First-principles data

formula	symmetry	method	valence spin splitting [meV]	valence spin splitting coefficient α [eV Å]	conduction spin splitting [meV]	conduction spin splitting coefficient α [eV Å]
Tl2HfI2Br4	C2/m	r²SCAN with spin–orbit coupling	0.00	0.00	0.00	0.00